Computed values

With Stillinger-Weber (force field), we obtain for Cd5SSe4 [I-4] a bulk modulus K of 55 GPa.
Calculations on antimony substituting for selenium (site 3 of 4) in orthorhombic ReWNb$_2$Se$_8$ [Pmm2] (1 of 16 replaced) with rVV10 yield an energy of substitution of 0.81 eV.
Calculations on the (100) face of monoclinic IrCuS$_2$ [C2/m] (film thickness 11.7 Å) with BLYP yield an ionization potential of 3.62 eV.
Calculations on bismuth substituting for vanadium (site 1 of 3) in orthorhombic V$_3$HfO$_8$ [Pmmm] (1 of 9 replaced) with DFT (r2SCAN) yield a density of states within about 0.4 eV of the Fermi energy of 0.279 states/eV per atom, an electron spin polarization in an energy window around E$_F$ of 97.15 %, a total magnetic moment per cell of 7 μ_B and a largest single-site spin moment (m$_{max}$) of 1.071 μ_B.
Calculations on trigonal Ni$_9$PtCo$_2$ [P-3m1] with hybrid DFT (HSE06) yield an atomic volume of 11.9 Å^3/atom.
Calculations on tetragonal Ga$_2$SiS [I-42d] with DFT-PBEsol yield a bulk modulus K of 69 GPa.
Calculations on monoclinic Ga$_2$Ni$_5$Pt$_2$ [C2/m] with DFT-PBEsol yield an atomic volume of 12.1 Å^3/atom.
With HSE12s, we obtain for niobium substituting for tantalum in hexagonal Al$_3$RhTa$_2$ [P6$_3$/mmc] (1 of 12 replaced) a density of states within about 0.4 eV of the Fermi energy of 0.483 states/eV per atom.
With vdW-DF2, we obtain for Ru substituting for Co in Ir3Co [P-6m2] (1 in 9) a density of states within about 0.4 eV of the Fermi energy of 1.264 states/eV per atom, an electron spin polarization in an energy window around E$_F$ of -0.67 %, a total magnetic moment per cell of 13.14 μ_B and a largest single-site spin moment (m$_{max}$) of 1.545 μ_B.
With DFT-PBEsol, we obtain for neutral boron on the aluminum site in tetragonal AlNb$_4$B [P4/mcc] (24-atom cell, chemical potentials of the pure elements) an E$_{form}$ of 0.31 eV.
With PET-OMAD-S (machine-learned potential), we obtain for In substituting for Sn in MgSnPAs [I212121] (1 in 8) an energy of substitution of 0.28 eV.
With r2SCAN+SOC, we obtain for the (100) face of orthorhombic RhRu$_3$ [Imm2] (film thickness 5.4 Å) (remark: doubtful: it includes the strain energy of another functional's geometry) a surface energy σ of 3.34 J/m².